DFT results

Within HSE06, interstitial N in ZrHfO₄ [Pc] (net spin 1 μB at charge +4 and 0 μB at charge +3, in a metastable form at charge +3) (remark: one charge is never the lowest (negative U); an unsure charge correction; from an extrapolated curve; such barriers missed their lab check, and real ones can be far lower) is found to have a Marcus barrier for conduction-band electron capture by the +4 charge state of 1.44 eV.
As on Si's site next to Cl on C's site in 4H-SiC [P63mc] (on the hexagonal site of C and the hexagonal site of Si, net spin 0 μB at charge +2 and 1 μB at charge +1, in a metastable form at charge +2) was studied in HISS (remark: other motions may carry the capture; the carrier moves to other atoms on the way, and a lower barrier may exist; depends on the cell's size; such barriers missed their lab check, and real ones can be far lower), where its Marcus barrier for conduction-band electron capture by the +2 charge state equals 0.10 eV.
Fe substituting for Ga neighboring interstitial H in beta-Ga₂O₃ (on the Ga site with 6 O neighbours at a mean 2.00 Å, net spin 4 μB at charge +2 and 5 μB at charge +1) was studied in r2SCAN (remark: the pair isn't bound at some charges; from an extrapolated curve; such barriers missed their lab check, and real ones can be far lower), where its Marcus barrier for conduction-band electron capture by the +2 charge state equals 0.83 eV.
Mn substituting for In in bixbyite In₂O₃ [Ia3̄] (on the In site with 6 O neighbours at a mean 2.18 Å, net spin 3 μB at charge +1 and 4 μB at charge 0, in a metastable form at charge 0) was studied in r2SCAN (remark: one charge would lose its carrier to a band; from an extrapolated curve; such barriers missed their lab check, and real ones can be far lower), where its Marcus barrier for conduction-band electron capture by the +1 charge state equals 0.34 eV.